First-principles data

| Compound | Functional | Interfacial energy per unit area (γ_int) [J/m²] |
|---|---|---|
| film of Tl on Si(110) | r²SCAN | 0.950 |